DFT results

Crystal; System; Theory; Remark; IR band intensity per simulation cell (electric field along the surface normal) [km/mol]
α-cristobalite SiO2(101) with 4.9 single silanols per nm²; "band of the bend of OH bonded to Si (the 2nd highest in wavenumber of 3 such; one mode per cell) at the reacting site after the step O-H* + Mo(NtBu)2(NMe2)2 → O-Mo(NtBu)2(NMe2)* + HNMe2, 1.6 nm² cell"; DFT-PBEsol; "not checked against measurements; the product may have lower forms"; 90
(0001) surface of β-Si3N4 bearing 6.0 NH2 and 6.0 NH per square nanometer; band of the umbrella of CH3 bonded to C (one mode per cell) at the reacting site after the step N-H* + Si(nPr)Cl3 → N-Si(nPr)Cl2* + HCl, 1.5 nm² cell; DFT-PBEsol; "not checked against measurements; the product may have lower forms"; 2.9
clean Si(111)-2×2 with adatoms; band of the twist of SiH2 bonded to Cl and Si (one mode per cell) at the reacting site after the step SiH2Cl2(g) → SiH2Cl* + Cl* (at an adatom and the nearest rest atom (bare Si and bare Si)), 1.5 nm² cell; DFT-PBEsol; "not checked against measurements; the product may have lower forms"; 0.0